Calculated properties

[r2SCAN meta-GGA] ordered Hf₀.₇₅Ti₀.₂₅N (space group C2/m, #12), O_N (site 1 of 5), 1 out of 24: lattice parameter a = 10.02 Å, cell length b = 4.465 Å, c-axis lattice parameter = 8.943 Å, average distance from the impurity site to the 6 nearest atoms = 2.313 Å, volume change per atom = 0.105 %
[DFT (PBEsol)] BiFe₂LaO₆ (space group R32, #155) (remark: doubtful): formation enthalpy = -1.88 eV atom⁻¹
[r2SCAN meta-GGA] CuAu-type NiPt, Ag_Ni, 1 out of 16: DOS within ~0.4 eV of EF = 1.001 states/eV per atom, spin polarization near EF = -59.34 %, net spin magnetic moment per cell = 19.89 μB, maximum site-projected spin moment = 1.027 μB
[optB88-vdW] CoRhTa₂ (space group Pmmm, #47): mean atomic volume = 15.0 Å³/atom
[r2SCAN meta-GGA] HfPdZn₂ (space group F-43m, #216): DOS within ~0.2 eV of EF = 0.376 states/eV per atom, avg. Fermi velocity vF = 5.163 10⁵ m/s
[HSE06 hybrid DFT] Co2Pt, (110) film, about 7 Å thick ({100} on the underlying cubic axes), with Fe for the outermost Co: calculated band-gap energy = 0.00 eV
[r2SCAN+D3(BJ)] In6AlAs5Sb2 (space group P1), neutral In interstitial, 28-atom cell, from the pure elements (remark: doubtful): formation energy = 2.81 eV
[r2SCAN meta-GGA] (11-20)-oriented PdRh₂Ru surface (space group R-3m, #166), slab thickness = 5.4 Å: surface energy σ = 2.54 J/m^2
[SevenNet-l3i5 (machine-learned potential)] CGeMn₃ (space group I4/mcm, #140), N_C, 1 out of 8: substitution energy = -0.92 eV
[DFT (PBEsol)] Cs₂H₂SSe (space group P-1, #2): calculated band-gap energy = 2.83 eV
[DFT-LDA] ordered K₀.₅Na₀.₅CuTe (space group P-3m1, #164), Sb_Te, 1 out of 8 (remark: doubtful): net spin magnetic moment per cell = 0.000 μB, maximum site-projected spin moment = 0.000 μB
[DFT (PBEsol)] (11-20)-oriented O₆RuTeTl surface (space group P312, #149), slab thickness = 5.3 Å: net magnetic moment μ = 0.00 μ_B/atom